Simulation summary

Q: What does ωB97M-V//ωB97X-D3(BJ) give for dissociative electron attachment to gas-phase Sn(SH)3 forming SH⁻ and Sn(SH)2 (remark: not checked against measurements)?
A: The thermochemical threshold energy at 0 K is -1.01 eV.

Task: estimate the PBE0-D3(BJ)//ωB97X-D3(BJ) result for the gas-phase dissociative electron attachment e⁻ + HfCl3(NHtBu) → HfCl3⁻ + NHtBu (remark: not checked against measurements).
Answer: thermochemical threshold energy at 0 K 3.24 eV

Q: What does ωB97M-V//ωB97X-D3(BJ) give for the gas-phase DEA reaction SiFCl2 + e⁻ → SiCl2 + F⁻ (remark: not checked against measurements)?
A: The thermochemical threshold energy at 0 K is 1.13 eV.

Q: What does B2GP-PLYP-D3(BJ)//ωB97X-D3(BJ) give for the gas-phase DEA reaction SiH(NSi2H6) + e⁻ → Si(NSi2H6) + H⁻ (remark: not checked against measurements)?
A: The thermochemical threshold energy at 0 K is 2.60 eV.

Task: estimate the B2GP-PLYP-D3(BJ)//ωB97X-D3(BJ) result for the gas-phase DEA reaction RuF(OH) + e⁻ → Ru(OH) + F⁻ (remark: not checked against measurements).
Answer: thermochemical threshold energy at 0 K 1.77 eV

Task: estimate the ωB97M-V//ωB97X-D3(BJ) result for the gas-phase ion-pair formation e⁻ + SiHMeCl2 → SiHMeCl⁺ + Cl⁻ + e⁻ (remark: not checked against measurements).
Answer: thermochemical threshold energy at 0 K 8.43 eV

Task: estimate the B2GP-PLYP-D3(BJ)//ωB97X-D3(BJ) result for the gas-phase ion-pair formation e⁻ + SnH2(vinyl) → SnH2⁺ (as loosely held pieces) + C2H3⁻ + e⁻ (remark: not checked against measurements).
Answer: thermochemical threshold energy at 0 K 9.10 eV

Q: What does B2GP-PLYP-D3(BJ)//ωB97X-D3(BJ) give for the gas-phase ion-pair formation e⁻ + MoO(NMe2)2 → MoO(NMe2)⁺ + NMe2⁻ + e⁻ (remark: not checked against measurements)?
A: The thermochemical threshold energy at 0 K is 10.10 eV.

Q: What does ωB97M-V//ωB97X-D3(BJ) give for the dissociative (e,2e) reaction of gas-phase OsOF3 leading to neutral OsOF2 and the F⁺ ion (remark: not checked against measurements)?
A: The thermochemical threshold energy at 0 K is 20.91 eV.

Task: estimate the r²SCAN-D4//ωB97X-D3(BJ) result for the gas-phase dissociative electron attachment e⁻ + SnMe3(OMe) → SnMe3⁻ + OCH3 (remark: not checked against measurements).
Answer: thermochemical threshold energy at 0 K 1.75 eV

Task: estimate the r²SCAN-D4//ωB97X-D3(BJ) result for the electron-impact fragmentation of B(NH2)2 gas into the positive ion B(NH2)⁺ and the negative ion NH2⁻ (remark: not checked against measurements).
Answer: thermochemical threshold energy at 0 K 12.26 eV

Task: estimate the r²SCAN-D4//ωB97X-D3(BJ) result for the gas-phase dissociative ionization e⁻ + SeH(iPr) → Se(iPr)⁺ + H + 2 e⁻ (remark: not checked against measurements).
Answer: thermochemical threshold energy at 0 K 11.63 eV

Q: What does PBE0-D3(BJ)//ωB97X-D3(BJ) give for the gas-phase ion-pair formation e⁻ + SiCpH2 → SiH2⁺ + Cp⁻ + e⁻ (remark: not checked against measurements)?
A: The thermochemical threshold energy at 0 K is 9.42 eV.

Q: What does B2GP-PLYP-D3(BJ)//ωB97X-D3(BJ) give for the EI fragmentation pathway PtBr + e⁻ → Pt⁺ + Br + 2e⁻ (gas phase) (remark: not checked against measurements; includes a large, rough spin-orbit shift)?
A: The thermochemical threshold energy at 0 K is 11.78 eV.

Task: estimate the CCSD(T)//ωB97X-D3(BJ) result for the gas-phase DI process e⁻ + Fe(CO)(NO) → 2e⁻ + Fe(CO)⁺ + NO (remark: not checked against measurements; a large triples correction).
Answer: thermochemical threshold energy at 0 K 9.01 eV

Q: What does ωB97M-V//ωB97X-D3(BJ) give for the gas-phase dissociative ionization e⁻ + ZrCl4(NHMe2) → ZrCl3(NHMe2) + Cl⁺ + 2 e⁻ (remark: not checked against measurements)?
A: The thermochemical threshold energy at 0 K is 17.67 eV.